Crystal; Symmetry; Case; Theory; Remark; Result
Pca2₁ ZrO2:C (1.56% anion-site substitution, 1.56% of O sites vacant for charge compensation); -; stress-free, Zr32CO62 cell, uniform polarization reversal with the polar and spacer layers swapping roles; r2SCAN+rVV10; "this method missed its lab check; real films switch at far lower fields"; "intrinsic coercive field from the path's steepest slope (forward) 6.4 MV/cm; intrinsic coercive field from the path's steepest slope (backward) 5.3 MV/cm"
Al solute at the CSL-matched Cu(111)‖W(110) interface; -; one solute atom per 1.11 nm², matched at 10:8 surface cells, rotated by 5.3°, W strained by -0.3% and -2.3%; DFT (r2SCAN); "not checked against measurements; an idealized interface, with no sites tried inside the W"; segregation energy from a substitutional site in bulk Cu (negative if bound) (most stable site) -0.20 eV
hydroxylated α-Al2O3(1-102) surface, 4.1 terminal OH groups and 4.1 bridging OH groups per nm²; -; ordered monolayer of the aminosilane C8H21NSi (O-H* + R-SiMe2(NMe2) → O-SiMe2R* + HNMe2, R = butyl); BEEF-vdW on rev-vdW-DF2 geometries; this kind of calculation missed its lab check; packing density with the lowest energy per molecule (out of 2.05 and 2.74) 2.05 molecules/nm²
monoclinic HfO2; P21/c; Sn on Hf's site next to interstitial Li, charge 0, spin 1/2, about C1 symmetry; hybrid DFT (HSE06); this charge is never the stable one; "net spin on all the Hf atoms 0.07 electrons; net spin on all the Li atoms 0.02 electrons; net spin on all the O atoms 0.51 electrons; net spin on all the Sn atoms 0.39 electrons"
amorphous Si-O-C network in which 9% of the atoms are C and none are H (model stoichiometry Si42C10O64); -; reaction Si-C + H2S → Si-SH + H-C of one molecule with one Si-C bond, at one 1.97 Å bond picked for a low product, with the attacked Si bonded to 3 O and 1 C, and the leaving C to 4 Si at angles of 100°, 110° and 111° to the bond; transition-state theory on r2SCAN+rVV10; "not checked against measurements; the glass is a bond-switching model; the highest of 2 saddles; no tunnelling or back reaction"; log10 of the prefactor in s⁻¹ (including the zero-point term, 900 °C) 10.8
CO adsorbed on Ir(100); -; 1.19 nm² cell; rev-vdW-DF2; a forced packing, past saturation; "mean adsorption energy per adsorbate (negative if bound) (15.1 per nm²) -1.59 eV; mean adsorption energy per adsorbate (negative if bound) (16.8 per nm²) -1.27 eV"
amorphous In-Ga oxide (In:Ga = 3:1); -; "In atom (bonded to 6 O; 3.74 Å from the defect) at interstitial H (charge -1; as H on metal; nearest metals In at 1.7 Å, In at 2.1 Å, In at 2.9 Å, Ga at 3.0 Å and In at 3.6 Å)"; DFT (r2SCAN); "not checked against measurements; a learned potential made the glass; usually not the lowest form at this charge; includes a lasting rearrangement of the glass; without the cell's charged background, about 0.2 eV higher per unit of positive charge; with the core hole its sign may differ"; "initial-state In 1s binding-energy shift (relative to its element's mean in the defect-free film) -0.45 eV; initial-state In 1s binding-energy shift (relative to the same atom without the defect) -0.16 eV"
one additional Br atom incorporated in an amorphous Ta2N matrix; -; in one cell, at the highest saddle of the easiest endless path, with nearby atoms Ta 2.47, Ta 2.51, Ta 2.52, Ta 2.56, Ta 2.58, Ta 2.76 Å away, without zero-point energy; RPBE on rescaled r2SCAN geometries; "not checked against measurements; a site's energy may be too low, if the glass itself settled; a most stable site has a host atom moved to another place, and a lower one may have been missed; for H in metallic glasses such barriers are mostly above the measured ones; a learned potential made the glass"; activation energy of diffusion 4.13 eV
SiH3(NMe2) adsorbed on Si(111), with one OH on each top Si atom; -; coverage 0.87 per nm², intact; HSE06-D3//r2SCAN+rVV10; "not checked against measurements; an idealized termination"; adsorption energy (negative if bound) -0.58 eV
titanium trialuminide; I4/mmm; isolated [100] nanowire with a diameter of 1.58 nm, made, D022 structure, 48 atoms per repeat, as Al36Ti12, 300 K, current along the wire; RPBE on rescaled r2SCAN geometries; "not checked against measurements; functionals differ widely on its moments"; "ballistic conductance 9.22 G₀; ballistic conductance per cross-sectional area 0.355 ×10¹⁵ S/m²; ratio to the bulk's ballistic conductance per area 0.661; ratio to the bulk's conductivity (at the same constant relaxation time) 0.304; share of the ballistic conductance in the majority spin channel 52 %"
dissociation of adsorbed SiH3Cl into adsorbed SiH3 and adsorbed Cl on the Si-terminated (111) surface of NiSi2 precovered with 9.5 Cl per nm²; -; 1.15 nm² cell; r2SCAN+rVV10//rev-vdW-DF2; "the same calculation in rev-vdW-DF2 missed its lab check on clean surfaces' barriers; the surface itself rearranges; the layer rearranges into a higher form than its reference, and a lower one may exist"; "activation barrier from the adsorbed reactant 3.34 eV; reverse activation barrier from the separately adsorbed products 2.02 eV; energy of the transition state relative to the gas-phase reactant 3.09 eV"
bare TiN(100); -; "surface Ti atom (bonded to 5 N, and to Cl of the adsorbate; level with the adsorbate-free surface's top heavy atom; one of 4 alike) beside the adsorbed product of the step TaCl5 → TaCl4* + Cl*, coverage 0.86 per nm²"; r2SCAN ΔSCF on r2SCAN+rVV10 geometries; "its lab check passed, but had no case like this; its calibration, in a metal, may not carry over; the product may have lower forms"; core-level Ti 2p3/2 binding energy (from the Fermi level, calibrated to one measured line) 454.81 eV
a-In-Zn-O (cation ratio In:Zn = 1:1); -; "O atom (bonded to 1 In and 3 Zn; 2.72 Å from the defect) at an O vacancy holding one H (charge +1; as H on metal; the missing O was bonded to 3 In; nearest metals In at 1.9 Å, In at 2.3 Å, In at 2.6 Å, Zn at 3.3 Å and Zn at 3.3 Å)"; HSE06 on r2SCAN geometries; "such values missed their lab check; a learned potential made the glass; includes a lasting rearrangement of the glass"; quadrupole coupling C_Q of ¹⁷O 1.22 MHz
a-In-Ga-O (cation ratio In:Ga = 1:5); -; "Ga atom (bonded to 5 O; 3.16 Å from the defect) at an O vacancy holding one H (charge +1; as H on metal; the missing O was bonded to 3 Ga; nearest metals Ga at 1.5 Å, Ga at 1.9 Å, Ga at 3.4 Å, Ga at 3.6 Å and Ga at 3.6 Å)"; HSE06 on r2SCAN geometries; "such values missed their lab check; a learned potential made the glass; includes a lasting rearrangement of the glass; the sign means little, as η is near 1"; quadrupole coupling C_Q of ⁷¹Ga -15.6 MHz
cubic yttrium oxide; Ia-3; nearest-neighbor Ge_Y–N_O pair, charge +3, C1 symmetry; DFT (r2SCAN); -; "bond length N-O (at the defect) 1.366 Å; net spin moment 1 μB"
4H-silicon carbide; -; nearest-neighbor V_Si–H_i pair, on the hexagonal site of Si, net spin 2 μB at charge -1 and 1 μB at charge -2, in a metastable form at charge -2; r2SCAN + one-dimensional multiphonon theory with HSE06 coupling; "the spin is unsure; from an extrapolated curve; such values missed their lab check badly, and real capture can be far faster"; direct multiphonon capture cross-section at 300 K (electron capture at charge -1) 1.8e-19 cm²
the second transition state in the aqueous cleavage of the Ge-O bond of Ge(OH)3-OSiH3 (a cluster model of SiGe's oxide) by HF; -; "no further explicit waters, etchant at 1 mol/L, associative path; at this point: H transfer"; ωB97M-V/SMD//B3LYP-D4; -; "Ge-O Wiberg bond order (bond to the leaving group) 0.40; intrinsic atomic orbital charge on the central Ge 1.81 e; intrinsic atomic orbital charge on the leaving O -0.94 e"
short-circuited TiN(111)/Hf0.5Zr0.5O2(001)/TiN(111) capacitor with a polar Pca2_1 film and Ti-terminated electrodes; -; 8 cation planes thick, ordered alloy, rock-salt TiN strained to fit the film, abrupt single-domain model, polarization counted from cubic fluorite, with 1/2 O removed and 1/2 N added for each outermost cation at its top interface, at the top electrode; PBEsol on r2SCAN+rVV10 geometries; "the same calculation in r2SCAN+rVV10 missed its lab check; includes any change in the interface's bonding"; change in the electron barrier on polarization switching (pointing away from the electrode minus toward it) 0.54 eV
cubic boron arsenide; F-43m; point defect Ge_B, net spin 0 μB at charge +1 and 1 μB at charge 0; DFT (r2SCAN); "one charge would lose its carrier to a band; such values missed their lab check"; "relaxation energy (charge +1, from the geometry of charge 0) 0.02 eV; Huang Rhys factor (charge +1, from the geometry of charge 0) 0.50; effective phonon energy (charge +1, along the +1/0 configuration coordinate) 36 meV; relaxation energy (charge 0, from the geometry of charge +1) 0.02 eV; Huang Rhys factor (charge 0, from the geometry of charge +1) 0.48; effective phonon energy (charge 0, along the +1/0 configuration coordinate) 33 meV"
gallium antimonide; -; nearest-neighbor V_Sb–H_i pair, charge 0, Cs symmetry, local vibrational mode: the 3rd highest of 3, a bend or wag of H across its bond to Ga; DFT (r2SCAN); -; "share of the mode's kinetic energy (on the defect's H) 0.98; angle of the motion from a ⟨111⟩ direction (for the defect's H) 19 degrees"
Ge vacancy near the SiO2/strained Si0.5Ge0.5(001) interface (in-plane lattice parameter of Si); -; 4.9 Å into the Si0.5Ge0.5 from interface 1, at a site bonded to 2 Ge + 2 Si, Fermi level at the VBM of Si0.5Ge0.5, against Ge; DFT (r2SCAN); "one site in one model; not checked against measurements"; "formation energy (charge +1) 3.84 eV; formation energy (charge 0) 3.33 eV; formation energy (charge -1) 3.20 eV"
InGaZnO4; P2/m; W on In's site next to Zn on Ga's site, with its cations ordered, on the In site with 6 O neighbours at a mean 2.19 Å, net spin 1 μB at charge +1 and 2 μB at charge 0, in a metastable form at charge +1; DFT (r2SCAN); "one charge would lose its carrier to a band; such energies were too low in their lab check"; "vertical photoionization energy (electron release from charge 0) 0.51 eV; vertical emission energy if radiative (hole capture at charge 0) 1.28 eV"
carbon; Fd-3m; point defect O_C, net spin 1 μB at charge -1 and 0 μB at charge -2; HISS; such values missed their lab check; "relaxation energy (charge -1, from the geometry of charge -2) 0.22 eV; Huang Rhys factor (charge -1, from the geometry of charge -2) 3.2; effective phonon energy (charge -1, along the -1/-2 configuration coordinate) 67 meV; relaxation energy (charge -2, from the geometry of charge -1) 0.23 eV; Huang Rhys factor (charge -2, from the geometry of charge -1) 3.6; effective phonon energy (charge -2, along the -1/-2 configuration coordinate) 65 meV"
NaCl-type CaO with 2 Zn substituted for Ca per 16 formula units; -; one quasi-random cell, stress-free, space group Fmm2, pseudocubic axes a ≤ b ≤ c; DFT (PBEsol); "not checked against measurements; functionals disagree on whether it's polar; the cell is polar, so this may be a frozen ferroelectric's response; includes local shifts around the defects"; ionic polarization from formal charges 3.3 μC/cm²